Computed values

Formula, Symmetry, System, Functional, Remark, Result
CaSF, Cmce, at a temperature of 600 K, DFT-r2SCAN, -, frequency below which heat is carried (50%) 85 cm-1; frequency below which heat is carried (90%) 199 cm-1
MgCo₂V₂O₈, C2/m, -, r²SCAN+U, -, "rms displacement at 298 K (Mg, a) 0.079 Å; rms displacement at 298 K (Mg, b) 0.077 Å; rms displacement at 298 K (Mg, c) 0.090 Å; rms displacement at 298 K (Co, a) 0.087 Å; rms displacement at 298 K (Co, b) 0.069 Å; rms displacement at 298 K (Co, c) 0.077 Å"
NaAsS₂, P2₁/c, -, DFT-r2SCAN, -, electronic permittivity 5.26; ionic permittivity 3.10; refractive index 2.29; birefringence 0.396; reflectance below the gap 0.154; electronic polarisability 13.2 Å³ per formula unit
In₂HfS₃, P2₁/m, holes, HSE06 with spin–orbit coupling, -, highest power factor over relaxation time (300 K) 6.6 ×10¹⁰ W/(m K² s); highest power factor over relaxation time (600 K) 12 ×10¹⁰ W/(m K² s); highest power factor over relaxation time (900 K) 16 ×10¹⁰ W/(m K² s)
Y₂PdPt₃Al₂, P3m1, -, PBEsol with spin–orbit coupling, -, phonon energy below which half of the resistivity at 77 K lies 11 meV
K₂FeF₅, Pnma, -, r²SCAN+U, -, rms displacement along one axis at 298 K (K) 0.136 Å; rms displacement along one axis at 298 K (Fe) 0.093 Å; rms displacement along one axis at 298 K (F) 0.147 Å
ZrSnS₃, Pnma, -, r²SCAN with spin–orbit coupling, "The undoped crystal's own electrons and holes change the coefficient by 10 μV/K or more up to 10¹⁸ per cm³ at 900 K, and the second set's often at heavier doping and lower temperature too. Those values hang on the gap, and on giving electrons and holes the same relaxation time. r2SCAN usually makes a gap too narrow. HSE06 gives these bands a gap of 1.52 eV", "undoped conductivity over relaxation time (a, 600 K) 9.4e-05 ×10¹⁸ per Ω m s; undoped conductivity over relaxation time (a, 900 K) 0.0052 ×10¹⁸ per Ω m s; undoped conductivity over relaxation time (b, 600 K) 0.00033 ×10¹⁸ per Ω m s; undoped conductivity over relaxation time (b, 900 K) 0.022 ×10¹⁸ per Ω m s; undoped conductivity over relaxation time (c, 600 K) 5.8e-05 ×10¹⁸ per Ω m s; undoped conductivity over relaxation time (c, 900 K) 0.0035 ×10¹⁸ per Ω m s"
BaV3O8, P21/m, -, r²SCAN+U, -, isochoric specific heat at 298 K 0.530 J/(g K)
MgCdSi₂As₄, I-4, -, HSE06 with spin–orbit coupling, -, "undoped conductivity over relaxation time (a, 900 K) 5.8e-05 ×10¹⁸ per Ω m s; undoped conductivity over relaxation time (c, 900 K) 4.8e-05 ×10¹⁸ per Ω m s"
stannite-type CuZn₂GaSe₄, -, holes, r²SCAN with spin–orbit coupling, "The undoped crystal's own electrons and holes change the coefficient by 10 μV/K or more up to 10¹⁸ per cm³ at 900 K, and the second set's often at heavier doping and lower temperature too. Those values hang on the gap, and on giving electrons and holes the same relaxation time. r2SCAN usually makes a gap too narrow. HSE06 gives these bands a gap of 1.73 eV", Seebeck coefficient at 600 K (doping 1e+18 per cm³) 660 μV/K; Seebeck coefficient at 600 K (doping 1e+19 per cm³) 464 μV/K; Seebeck coefficient at 600 K (doping 1e+20 per cm³) 278 μV/K; Seebeck coefficient at 600 K (doping 1e+21 per cm³) 132 μV/K
BiAs₃S₆, P2₁/m, -, HSE06 with spin–orbit coupling, -, undoped carriers of each sign (600 K) 7.2e+14 per cm³; undoped carriers of each sign (900 K) 8.1e+16 per cm³
La3Y13O24, C2, at 300 K, DFT-r2SCAN, -, median free path (heat carriers) 110 nm; median speed (heat carriers) 3.2 km/s; median lifetime (heat carriers) 29 ps
BaSr3Si2, Pmc21, -, DFT-r2SCAN, -, static dielectric constant 29.3
SrCa₃Hf₄O₁₂, Pm, -, DFT-r2SCAN, -, static dielectric constant 29.6
Cu2SiS3, Fdd2, -, DFT-r2SCAN, without LO-TO splitting, highest zone-center phonon 571 cm-1
CaBi₂ZrO₆, R3, -, DFT-r2SCAN, -, highest polar longitudinal frequency 649 cm-1